Simulation summary

At the hybrid DFT (HSE06) level, L10 PtFe shows a calculated band gap Eg of 0.00 eV.

According to DD-RSH-CAM, post-aragonite CaCO3 (space group Pmmn) (at 4 GPa) has a calculated band gap Eg of 8.69 eV.